DFT results

LDA+U run on PbMn2F6 (P-31m), spins ferromagnetic finished: volume = 15 Å³/atom
HSE06 run on InSiTe3, nanosheet, +1.5% biaxial strain in its plane finished: ionization energy = 5.8 eV
MACE-MPA-0 (machine-learned potential) run on Cd2BiSbO6 (R-3) (remark: without LO-TO splitting) finished: highest zone-center phonon frequency = 646 cm-1
PBEsol run on InB7P6As2 (P3m1) finished: volume = 14 Å³/atom